Computed values

Crystal & Space group & Case & Method & Result \\
\hline
Sr4As2Te & I-42d & - & HSE06 & theoretical E$_{g}$ 2.22 eV \\
HgF2 & Fm-3m & - & HSE06 & theoretical smallest direct gap 2.90 eV; theoretical band-gap energy (incl. SOC) 2.47 eV \\
ScRh$_{2}$Sn & I4/mmm & - & r2SCAN & ρ$_{calc}$ 9.36 g/cc; energy above the lowest-energy combination of other phases -68 meV atom⁻¹; atomization energy per atom 5.46 eV per atom; DOS(E$_{F}$) 0.30 per eV per atom \\
La6RuGa2 & P-62m & (11-21) surface & r2SCAN & surface energy 0.82 J m⁻² \\
Ca$_{5}$Y$_{4}$Ge$_{10}$ & Cmmm & - & r2SCAN & formation energy -0.79 eV per atom \\
Mg2GaPN4 & Pmn21 & face: (0 1 0) & a search for surface states (r2SCAN) & theoretical part of the energy gap E$_{g}$ taken up by surface states 0.80 eV; theoretical energy by which filled surface states extend into the bandgap 0.20 eV; theoretical in-gap extent of unoccupied surface states below the bulk CBM 0.60 eV \\
LaCo8NiSi4 & I4/mcm & - & r2SCAN & maximum atomic magnetic moment μ$_{max}$ 1.66 μB; magnetization 0.60 T; modulus of the electron spin polarization P(E$_{F}$) 29 %; E(lowest non-FM order) − E(FM) 22 meV per magnetic atom \\
Cs$_{5}$Y$_{6}$CuSe$_{12}$ & P$\bar{6}$2m & - & r2SCAN+rVV10 & ρ$_{calc}$ 4.81 g/cc; energy above the lowest-energy combination of other phases 35 meV atom⁻¹; atomization energy per atom 4.69 eV per atom \\
ScZrP$_{2}$ & I4$_{1}$/amd & point defect H$_\text{i}$ & r2SCAN & H–host binding energy for a single guest atom -1.12 eV; ΔV$_{rel}$(H_i) 3.4 Å³; change in total magnetic moment of the cell on adding one H atom 0.00 μB \\
La$_{2}$CoCu$_{2}$ & Cmcm & (131)-oriented surface, spin polarisation off & PBEsol & electron work function 2.87 eV \\
K$_{3}$SrY$_{2}$Sc$_{6}$Ni$_{6}$Bi$_{7}$Se$_{3}$ & R3m & - & r2SCAN+rVV10 & V/N 26.1 Å³ per atom \\
Ba$_{3}$Ag(PF$_{6}$)$_{8}$ & F222 & - & r2SCAN & shear modulus μ 2 GPa; Young's modulus 5 GPa \\